First-principles data

Crystal; Case; Method; Remark; Mean ICOHP before the modification step for the back bonds to silicon that remain intact, at a lifted surface silicon atom bonded to 3 of the added fluorine atoms [eV]; Average ICOHP of the intact back bonds to Si after modification, for a lifted surface Si atom bonded to 3 added F [eV]
a rearranged form of bare C54-TiSi2(001), after adsorbing 30.6 F per nm²; 1.57 nm² cell; r2SCAN+rVV10; "a rebuilt layer, which a real surface needn't reach; from a provisional projection"; -5.66; -6.15